{"compound": "Co2AlGe2", "space_group": "P-3m1", "method": "PBEsol+DMFT", "highest long-lived on-site d-electron moment in the paramagnetic (PM) phase [Bohr magnetons]": 0.045, "highest instantaneous on-site magnetic moment of the d electrons [Bohr magnetons]": 1.318, "quasiparticle mass enhancement factor m*/mb": 1.242}
{"compound": "Au1 Fe2 Rh1", "space_group": "#123", "method": "PBEsol+DMFT", "highest long-lived on-site d-electron moment in the paramagnetic (PM) phase [Bohr magnetons]": 2.678, "highest instantaneous on-site magnetic moment of the d electrons [Bohr magnetons]": 2.863}
{"compound": "Mn3 S8 Y3", "space_group": "#166", "system": "neutral S_Mn center (6-fold site), supercell size: 28 atoms", "method": "PBEsol+DMFT", "remark": "not the ground state", "highest long-lived on-site d-electron moment in the paramagnetic (PM) phase [Bohr magnetons]": 4.491, "highest instantaneous on-site magnetic moment of the d electrons [Bohr magnetons]": 4.539}
{"compound": "cubic Hf3N4", "system": "Mn_Hf center, 8.33% Mn substitution", "method": "PBEsol+DMFT", "highest long-lived on-site d-electron moment in the paramagnetic (PM) phase [Bohr magnetons]": 3.406, "highest instantaneous on-site magnetic moment of the d electrons [Bohr magnetons]": 3.613}
{"compound": "Co3 Pt5", "space_group": "#123", "system": "Pd_Pt center (site 3 of 3), 5% Pd substitution", "method": "PBEsol+DMFT", "highest long-lived on-site d-electron moment in the paramagnetic (PM) phase [Bohr magnetons]": 1.487, "highest instantaneous on-site magnetic moment of the d electrons [Bohr magnetons]": 1.858}
{"compound": "Cu1 Ir1 Mg2 O6", "space_group": "#146", "method": "PBEsol+DMFT", "highest long-lived on-site d-electron moment in the paramagnetic (PM) phase [Bohr magnetons]": 0.177, "highest instantaneous on-site magnetic moment of the d electrons [Bohr magnetons]": 0.885}
{"compound": "TaNb3C2N2", "space_group": "P-6m2", "method": "PBEsol+DMFT", "highest long-lived on-site d-electron moment in the paramagnetic (PM) phase [Bohr magnetons]": 0.073, "highest instantaneous on-site magnetic moment of the d electrons [Bohr magnetons]": 1.628}
{"compound": "Ni1 Sb5 Sn4", "space_group": "#69", "method": "PBEsol+DMFT", "highest long-lived on-site d-electron moment in the paramagnetic (PM) phase [Bohr magnetons]": 0.102, "highest instantaneous on-site magnetic moment of the d electrons [Bohr magnetons]": 0.987, "quasiparticle mass enhancement factor m*/mb": 1.118}
{"compound": "La2NiCuGe2", "space_group": "P-6m2", "method": "PBEsol+DMFT", "highest long-lived on-site d-electron moment in the paramagnetic (PM) phase [Bohr magnetons]": 0.083, "highest instantaneous on-site magnetic moment of the d electrons [Bohr magnetons]": 1.026, "quasiparticle mass enhancement factor m*/mb": 1.127}
{"compound": "Co6 Ni1 Ti5", "space_group": "#12", "system": "neutral Co_Ti center (site 1 of 3), supercell size: 24 atoms", "method": "PBEsol+DMFT", "highest long-lived on-site d-electron moment in the paramagnetic (PM) phase [Bohr magnetons]": 1.181, "highest instantaneous on-site magnetic moment of the d electrons [Bohr magnetons]": 1.673}
{"compound": "Al4 Fe7 Ge6", "space_group": "#229", "system": "Co_Fe center (6-fold site), 1 in every 14 substituted", "method": "PBEsol+DMFT", "highest long-lived on-site d-electron moment in the paramagnetic (PM) phase [Bohr magnetons]": 1.077, "highest instantaneous on-site magnetic moment of the d electrons [Bohr magnetons]": 1.925}
{"compound": "Co1 Cr1 P2(010) surface", "space_group": "#11", "system": "7.7 Å thick", "method": "PBEsol+DMFT", "highest long-lived on-site d-electron moment in the paramagnetic (PM) phase [Bohr magnetons]": 1.414, "highest instantaneous on-site magnetic moment of the d electrons [Bohr magnetons]": 2.380, "quasiparticle mass enhancement factor m*/mb": 1.929}
{"compound": "Fe2 Pd1 Ti3(110) surface", "space_group": "#123", "system": "4.1 Å thick", "method": "PBEsol+DMFT", "highest long-lived on-site d-electron moment in the paramagnetic (PM) phase [Bohr magnetons]": 0.229, "highest instantaneous on-site magnetic moment of the d electrons [Bohr magnetons]": 1.788, "quasiparticle mass enhancement factor m*/mb": 1.267}
{"compound": "Co2 Ga3 Ni1(110) surface", "space_group": "#123", "system": "3.9 Å thick", "method": "PBEsol+DMFT", "highest long-lived on-site d-electron moment in the paramagnetic (PM) phase [Bohr magnetons]": 1.103, "highest instantaneous on-site magnetic moment of the d electrons [Bohr magnetons]": 1.624, "quasiparticle mass enhancement factor m*/mb": 3.531}
{"compound": "Fe2 O9 Ru1 Sr3", "space_group": "#164", "system": "Mn_Fe center, 1 in every 6 substituted", "method": "PBEsol+DMFT", "highest long-lived on-site d-electron moment in the paramagnetic (PM) phase [Bohr magnetons]": 4.214, "highest instantaneous on-site magnetic moment of the d electrons [Bohr magnetons]": 4.312}
{"compound": "Ge1 O8 V3", "space_group": "#71", "method": "PBEsol+DMFT", "highest long-lived on-site d-electron moment in the paramagnetic (PM) phase [Bohr magnetons]": 1.012, "highest instantaneous on-site magnetic moment of the d electrons [Bohr magnetons]": 1.540}
{"compound": "As2 Ba1 Cr1 Cu1", "space_group": "#119", "method": "PBEsol+DMFT", "highest long-lived on-site d-electron moment in the paramagnetic (PM) phase [Bohr magnetons]": 3.155, "highest instantaneous on-site magnetic moment of the d electrons [Bohr magnetons]": 3.513}
{"compound": "Al1 Hf3 In1 Ti3", "space_group": "#25", "method": "PBEsol+DMFT", "highest long-lived on-site d-electron moment in the paramagnetic (PM) phase [Bohr magnetons]": 0.239, "highest instantaneous on-site magnetic moment of the d electrons [Bohr magnetons]": 1.670, "quasiparticle mass enhancement factor m*/mb": 1.172}
{"compound": "Ti4In2CO", "space_group": "P-3m1", "system": "B substituting for C, 1 in 4", "method": "PBEsol+DMFT", "highest long-lived on-site d-electron moment in the paramagnetic (PM) phase [Bohr magnetons]": 0.239, "highest instantaneous on-site magnetic moment of the d electrons [Bohr magnetons]": 1.627}
{"compound": "CaMnF6", "space_group": "P312", "method": "PBEsol+DMFT", "highest long-lived on-site d-electron moment in the paramagnetic (PM) phase [Bohr magnetons]": 2.950, "highest instantaneous on-site magnetic moment of the d electrons [Bohr magnetons]": 3.100}
{"compound": "TiV2MoN4", "space_group": "P3m1", "system": "Sb substituting for Mo, 1 in 4", "method": "PBEsol+DMFT", "highest long-lived on-site d-electron moment in the paramagnetic (PM) phase [Bohr magnetons]": 0.456, "highest instantaneous on-site magnetic moment of the d electrons [Bohr magnetons]": 1.808}
{"compound": "LaRhNiP2", "space_group": "P4/nmm", "method": "PBEsol+DMFT", "highest long-lived on-site d-electron moment in the paramagnetic (PM) phase [Bohr magnetons]": 0.120, "highest instantaneous on-site magnetic moment of the d electrons [Bohr magnetons]": 1.231, "quasiparticle mass enhancement factor m*/mb": 1.136}
{"compound": "cubic perovskite BaMoO3", "space_group": "Pm-3m", "method": "PBEsol+DMFT", "highest long-lived on-site d-electron moment in the paramagnetic (PM) phase [Bohr magnetons]": 0.484, "highest instantaneous on-site magnetic moment of the d electrons [Bohr magnetons]": 1.792}
{"compound": "Ni1 Sc1 Sn1", "space_group": "#189", "method": "PBEsol+DMFT", "highest long-lived on-site d-electron moment in the paramagnetic (PM) phase [Bohr magnetons]": 0.047, "highest instantaneous on-site magnetic moment of the d electrons [Bohr magnetons]": 0.994, "quasiparticle mass enhancement factor m*/mb": 1.111}
{"compound": "CrIr2Rh", "space_group": "I-4m2", "method": "PBEsol+DMFT", "highest long-lived on-site d-electron moment in the paramagnetic (PM) phase [Bohr magnetons]": 1.312, "highest instantaneous on-site magnetic moment of the d electrons [Bohr magnetons]": 2.429, "quasiparticle mass enhancement factor m*/mb": 1.982}
{"compound": "F6 Mn1 Ni1", "space_group": "#148", "system": "Sn_Mn center, 1 in every 4 substituted", "method": "PBEsol+DMFT", "highest long-lived on-site d-electron moment in the paramagnetic (PM) phase [Bohr magnetons]": 2.957, "highest instantaneous on-site magnetic moment of the d electrons [Bohr magnetons]": 3.078}
{"compound": "Al4 Mn3", "space_group": "#139", "system": "neutral V_Al center (next to 8 Al and 6 Mn), supercell size: 35 atoms", "method": "PBEsol+DMFT", "highest long-lived on-site d-electron moment in the paramagnetic (PM) phase [Bohr magnetons]": 1.081, "highest instantaneous on-site magnetic moment of the d electrons [Bohr magnetons]": 2.226}
{"compound": "InCuFe2Se4", "space_group": "I-42m", "system": "Zn substituting for In, 1 in 4", "method": "PBEsol+DMFT", "highest long-lived on-site d-electron moment in the paramagnetic (PM) phase [Bohr magnetons]": 3.849, "highest instantaneous on-site magnetic moment of the d electrons [Bohr magnetons]": 3.886}
{"compound": "Fe2 Rb1 Te3", "space_group": "#20", "system": "Co_Fe center, 1 in every 8 substituted", "method": "PBEsol+DMFT", "highest long-lived on-site d-electron moment in the paramagnetic (PM) phase [Bohr magnetons]": 2.504, "highest instantaneous on-site magnetic moment of the d electrons [Bohr magnetons]": 2.759}
{"compound": "B2 FeAl", "method": "PBEsol+DMFT", "highest long-lived on-site d-electron moment in the paramagnetic (PM) phase [Bohr magnetons]": 0.559, "highest instantaneous on-site magnetic moment of the d electrons [Bohr magnetons]": 1.722}
{"compound": "TaMnPt6", "space_group": "P4/mmm", "method": "PBEsol+DMFT", "highest long-lived on-site d-electron moment in the paramagnetic (PM) phase [Bohr magnetons]": 4.135, "highest instantaneous on-site magnetic moment of the d electrons [Bohr magnetons]": 4.210}
{"compound": "δ3-MoN", "method": "PBEsol+DMFT", "highest long-lived on-site d-electron moment in the paramagnetic (PM) phase [Bohr magnetons]": 0.089, "highest instantaneous on-site magnetic moment of the d electrons [Bohr magnetons]": 1.655}